DFT results

crystal, case, functional, remark, "log10 of the net rate per site in s⁻¹, ignoring competing reactions (150 °C)", "log10 of the net rate per site in s⁻¹, ignoring competing reactions (250 °C)", "log10 of the net rate per site in s⁻¹, ignoring competing reactions (350 °C)", "log10 of the net rate per site in s⁻¹, ignoring competing reactions (450 °C)"
amorphous HfO2 with 6.7 OH per nm², "reaction C3H9Si* + H2O → C3H10OSi + H* at a full inhibitor layer of methoxytrimethylsilane (bound by SiMe3(OMe) + H* → SiC3H9* + CH4O; 2.5 per nm²), 1.19 nm² cell, gas at 10 Pa", transition-state theory on ωB97M-V//r2SCAN+rVV10, r2SCAN+rVV10 missed its lab check on layers' densities and losses; one patch of a glass that a learned potential made; with estimated vibrations, -13.8, -11.1, -9.2, -7.9